At the WC level, TaSSe in No. 187 shows a density of states within about 0.2 eV of the Fermi level of 0.790 states/eV per atom.
At the PBEsol level, SnGeSi2O8 in Immm shows a mean electron effective mass of 0.30 electron masses.
At the r2SCAN level, Co7Mo3Nb2W in No. 160 (+1.5% equibiaxial strain in (11-20)) shows a net magnetic moment of 0.90 μB per atom.
At the LDA level, Al5GaAs6 in No. 8 shows a computed band gap of 1.35 eV.
According to LAK, Ti2WHfO8 in No. 8 (remark: doubtful: it includes the strain energy of another functional's geometry) has a formation energy of -3.11 eV per atom.
At the PBE level, GaAlAsBi in No. 25 shows a formation energy of -0.13 eV per atom.
According to MACE-MPA-0 (machine-learned potential), Cu4PtCo2 in No. 160 has a lowest optical phonon at the zone centre (negative if imaginary) of 41.23 cm⁻¹.
At the r2SCAN+SOC level, Zn2Cd6S3Se5 in No. 160 (remark: doubtful) shows a density of states within about 0.4 eV of the Fermi level of 0.088 states/eV per atom.